First-principles data

| Formula | Functional | Remark | Activation barrier from the separately adsorbed reactants [eV] |
|---|---|---|---|
| the reaction cyclo[C(CHCH)CHCHCHCHCH]* + O* → cyclo[C(CHC)CHCHCHCHCH]* + OH* on Ru(10-15) | optB88-vdW//rev-vdW-DF2 | the same calculation in rev-vdW-DF2 missed its lab check | 1.27 |